{"compound": "zinc-blende GaSb", "space_group": "F-43m", "system": "Te on Sb's site, charge +1, atom: Sb with 4 Ga at 2.64 to 2.67 Å, 4.3 Å from the defect", "method": "PBEsol ΔSCF on r²SCAN geometries", "remark": "such values missed their lab check, which had only other elements; one k-point can split like atoms by about 0.3 eV", "core-level Sb 3d binding-energy shift (relative to the perfect crystal) [eV]": 0.20}
{"compound": "rutile GeO2", "system": "Ga_Ge–Sb_Ge center, charge 0, atom: Sb with 6 O at 1.93 to 1.97 Å, part of the defect", "method": "r²SCAN ΔSCF", "remark": "such values missed their lab check, which had only other elements", "core-level Sb 3d binding-energy shift (relative to Sb on Ge's site at charge +1) [eV]": -0.47, "initial-state part of the Sb 3d shift (relative to Sb on Ge's site at charge +1) [eV]": -0.48, "final-state (screening) part of the Sb 3d shift (relative to Sb on Ge's site at charge +1) [eV]": 0.01}